Computed values

low-density a-InGaZnO4 (ρ = 4.75 g/cm³), 11 O atoms (those within 4 Å of the defect) at interstitial H (charge -1; as H on metal; nearest metals In at 1.9 Å, Zn at 1.9 Å, In at 2.3 Å, Ga at 3.1 Å and In at 3.3 Å)
functional: DFT (r2SCAN)
remark: not checked against measurements; a learned potential made the glass; usually not the lowest form at this charge; includes a lasting rearrangement of the glass; without the cell's charged background, about 0.2 eV higher per unit of positive charge
mean initial-state O 1s binding-energy shift (relative to the same atoms without the defect): -0.11 eV